Simulation summary

When Ag in solid solution in Ta2N (ditantalum nitride) [P-31m] (element-rich limits at μi = μi(pure element) or where a vacancy formation energy reaches zero, other compounds neglected) is calculated with RPBE on r2SCAN geometries (remark: the same calculation in r2SCAN missed its lab check), the equilibrium activation energy of diffusion by Ta vacancies, from its most stable site (Ta-rich) is 5.67 eV and the equilibrium activation energy of diffusion by Ta vacancies, from its most stable site (N-rich) is 4.49 eV.